Computed values

Formula & System & Functional & Remark & Isotropic hyperfine parameter a for ¹⁷O [MHz] & ¹⁷O anisotropic hfi parameter (A∥ − a)/2 [MHz] \\
\hline
α-quartz SiO2 & Cu-Al pair (Cu_i–Al_Si), charge -1, spin 1/2, about C2 symmetry, nucleus: O with 2 Si at 1.62 Å, 4.59 Å from the atom with the most spin, mean of 2 alike & r²SCAN on HSE06 geometries & this charge is never the stable one; in a test radical the isotropic part was over 25% off the all-electron value & -5.50 & -1.32 \\